Simulation summary

t-Hf0.5Zr0.5O2:Gd (P42/nmc) with 6.25% Gd on the cation sublattice and 1.56% charge-compensating V_O on the O sublattice, clamped to the polar phase's (001) plane at -3% biaxial strain, in its own lowest orientation, one quasi-random Hf15Zr15Gd2O63 cell | DFT-LDA (remark: the same calculation in r2SCAN+rVV10 missed its lab check) | energy relative to the polar Pca21 film: -32.4 meV per formula unit
InAs (P63mc), inversion domain boundary of the type IDB* on (11-20), repeated every 30 Å | r2SCAN meta-GGA (remark: not checked against measurements; a shift away from the gap comes only from the repetition) | theoretical band gap narrowing: -0.028 eV | valence band edge relative to the perfect crystal's: -0.008 eV | conduction band edge relative to the perfect crystal's: 0.020 eV
CH3CCH/Rh(111) | RPBE//rev-vdW-DF2 (remark: the same calculation in rev-vdW-DF2 missed its lab check) | adsorption energy (negative if bound): -1.86 eV | formation energy (against CH4(g) and H2(g)): 3.11 eV
4-atom Ta cluster on a free-standing MoS2 monolayer with 1/16 of the top-layer S atoms removed, lowest form found, unreacted with the surface | DFT (PBEsol) (remark: the same calculation in r2SCAN+rVV10 missed its lab check; rests on an intact structure that is metastable against reacting with the surface; the flat form isn't level) | energy per atom relative to the bulk metal: 2.23 eV | binding energy per atom against free atoms (positive if bound): 6.71 eV
amorphous Si3N4 with 4.3×10¹⁴ cm⁻² NH2 and 4.3×10¹⁴ cm⁻² NH, tetrakis(ethylmethylamido)hafnium adsorbed, 2.33 nm² cell, gas at 10 Pa | transition-state theory on HSE06-D3(BJ)//r2SCAN+rVV10 (remark: not checked against measurements; one patch of a glass that a learned potential made; the slab has a lower form) | log10 of the equilibrium fractional coverage by the intact molecule, ignoring reactions (250 °C): -5.2
reactant complex (RC) for the ligand-exchange reaction Ir(CH2CHCH2)(CO)3 + Al(CH3)3 → Ir(CH3)(CO)3 + Al(CH2CHCH2)(CH3)2 in the gas phase, singlet | ωB97X-D3(BJ) | entropy at 298 K and 1 bar relative to the separated reactants: -192.2 J/(mol K) | total Hirshfeld charge on the first reactant's atoms: 0.36 e
near-interfacial V_O defect with one H atom added, a-HfO2 on a-SiO2, 0.3 Å into the amorphous HfO2 from interface 1 | HSE06 hybrid DFT (remark: one site in one model; not checked against measurements) | binding energy (positive if bound) relative to a free H atom (charge +1 before and after): 4.03 eV | binding energy (positive if bound) relative to a free H atom (charge 0 before and after): 1.66 eV
the reaction CH3CH(CH3)CH3* → CH3C(CH3)CH3* + H* on Mo/N-terminated β-Mo2N(001) | rev-vdW-DF2 | C-H distance in the transition state (breaking bond): 1.55 Å | magnitude of the transition state's imaginary frequency (rigid slab): 950 cm-1 | net Bader charge on the adsorbate in the transition state: -0.38 e | zero-point correction to the forward barrier: -0.14 eV
MoO2Cl2(a) + Si(a) → MoO2Cl(a) + SiCl(a) on Mo5Si3(110) (Si-terminated) | RPBE//rev-vdW-DF2 (remark: a lower minimum lies just before the saddle) | activation barrier from the separately adsorbed reactants: 0.12 eV
wurtzite zinc oxide (P6_3mc), Ar interstitial (Ar(i)) | HSE06 hybrid DFT (remark: a lower state may be missing; the carriers may be the host's own; this method missed its lab check on levels) | zero phonon line (electron capture at charge +1): 1.91 eV | relaxation energy (electron capture at charge +1): 0.91 eV | mean phonon energy (electron capture at charge +1): 52 meV | lower bound on the Huang Rhys factor (electron capture at charge +1): 17.3 | classical barrier to nonradiative capture (electron capture at charge +1): 0.28 eV | emission peak if radiative (electron capture at charge +1): 1.00 eV
gas-phase protolysis Ti(N(CH3)2)4 + N2H4 → Ti(N(CH3)2)3(NH2NH) + HN(CH3)2 | ωB97X-D3(BJ) | Ti-N distance (reacting bond in the first reactant): 1.90 Å | Ti-N Mayer bond order (reacting bond in the first reactant): 0.96 | Hirshfeld charge on the Ti in the first reactant: 0.51 e | H-N distance (reacting bond in the second reactant): 1.02 Å | H-N Mayer bond order (reacting bond in the second reactant): 0.99
amorphous SiO2 with 4.1 OH/nm², bis(ethylcyclopentadienyl)ruthenium adsorbed on a full inhibitor layer of hexamethyldisilazane (bound by SiMe3(NHSiMe3) + H* → SiC3H9* + SiC3H11N; 2.8 per nm²), 1.45 nm² cell, gas at 10 Pa | transition-state theory on ωB97M-V//r2SCAN+rVV10 (remark: not checked against measurements; one patch of a glass that a learned potential made; the slab has a lower form; with estimated vibrations) | log10 of the equilibrium fractional coverage by the intact molecule, ignoring reactions (250 °C): -8.0